HISS run on O-vacancy–F complex near the interface of HfO2 on SiO2 on Si(001) (model 2), 0.0 Å beneath the top (001) surface of Si in contact with SiO2, interface 1 (remark: one site in one model; shallow levels aren't counted) finished: stable defect charge at EF − EV = 0, with EV that of Si = 1 e, equilibrium defect charge for the Fermi level at EC of Si = -1 e
HISS run on silicon vacancy (V_Si) in the vicinity of the Si(001)-Si2N2O interface, 3.5 Å into Si from interface 1, 4-fold Si-coordinated site (remark: one site in one model; shallow levels aren't counted; a nearby site is lower; a lower state of another sort isn't counted; a broken-symmetry spin state) finished: stable defect charge at EF − EV = 0, with EV that of Si = 1 e, equilibrium defect charge for the Fermi level at EC of Si = -1 e